DFT results

HSE06 ΔSCF on r²SCAN geometries run on baddeleyite (ZrO2), defect pair of a Sc dopant on a Zr site and a Sc dopant on a Zr site (Sc_Zr–Sc_Zr), charge 0, atom: Sc with 7 O at 2.08 to 2.25 Å, part of the defect (remark: such values missed their lab check, which had only other elements) finished: core-level Sc 2p binding-energy shift (relative to Sc on Zr's site at charge -1) = 0.24 eV
PBEsol ΔSCF on r²SCAN geometries run on wurtzite GaN in P63mc, Sc on Ga's site next to a vacancy of N, charge +1, atom: Sc with 3 N at 2.04 to 2.06 Å, part of the defect (remark: such values missed their lab check, which had only other elements) finished: core-level Sc 2p binding-energy shift (relative to Sc on Ga's site at charge 0) = 0.79 eV